Relaxed structures from a DFT study of the aqueous cleavage of the Si-N bond of Si(NHSiH3)F2-NHSiH3 (a cluster model of silicon nitride) by HF; 3 further explicit waters

They can include metastable forms and fragments. Learned potentials proposed many of the starting structures.

An intermediate (3 F, 15 H, 2 N, 3 O and 3 Si atoms, singlet), relaxed in B3LYP-D4 in a continuum of water:
26
pbc="F F F"
F 0.438 -2.41 0.995
Si -0.009 -0.82 0.6
F -0.581 -1.332 -0.9
N 1.758 -0.564 -0.154
Si 2.988 0.32 0.818
N -1.766 -1.212 1.368
Si -3.087 -0.022 1.044
F 0.537 -0.306 2.131
O -0.494 0.801 0.211
O 1.655 0.834 -2.713
O -0.866 1.802 -2.228
H 2.123 -1.495 -0.389
H 3.353 -0.505 1.985
H 4.168 0.509 -0.056
H 2.425 1.629 1.195
H -1.589 1.316 -2.652
H -4.326 -0.643 1.57
H -2.802 1.215 1.791
H -3.212 0.173 -0.41
H -2.048 -2.143 1.039
H 1.661 -0.086 -1.076
H -0.263 1.462 0.877
H 1.655 0.202 -3.447
H 0.73 1.18 -2.671
H -0.802 1.423 -1.309
H -1.646 -1.328 2.382

An intermediate (3 F, 15 H, 2 N, 3 O and 3 Si atoms, singlet), relaxed in B3LYP-D4 in a continuum of water:
26
pbc="F F F"
F -0.234 0.601 0.774
Si -0.304 -0.287 -0.705
F -1.754 0.51 -1.06
N -1.369 -1.656 0.199
Si -0.551 -3.222 0.575
N 1.268 -1.013 -0.31
Si 2.325 -0.609 0.983
F -0.424 -1.168 -2.14
O 0.506 1.154 -1.641
O -1.389 3.038 1.165
O -0.406 3.548 -1.315
H -1.739 -1.242 1.065
H 0.114 -3.724 -0.639
H -1.636 -4.155 0.967
H 0.36 -3.025 1.714
H -1.132 3.757 -1.923
H 3.542 -1.457 0.858
H 1.736 -0.859 2.325
H 2.773 0.813 0.974
H 1.672 -1.605 -1.033
H -2.203 -1.828 -0.376
H 0.131 2.099 -1.535
H -0.997 2.139 1.147
H -0.941 3.497 1.891
H 1.47 1.199 -1.544
H -0.818 3.497 -0.414
